DFT results

Compound  Symmetry  System  Method  Remark  Result
Zn<sub>2</sub>SnGeAs<sub>4</sub>  Ama2  -  HSE06  doubtful: it includes the strain energy of another functional's geometry  formation energy -0.21 eV/atom
PbCdSnTe3  P3m1  +2.4% biaxial strain in the (0001) plane  r2SCAN  -  lattice constant a 4.593 Å; lattice constant c 10.64 Å; density 7.014 g/cm³; mean distance to the nearest neighbour 3.159 Å; shortest distance from Pb to its first shell of neighbours 3.252 Å; longest distance from Pb to its first shell of neighbours 3.287 Å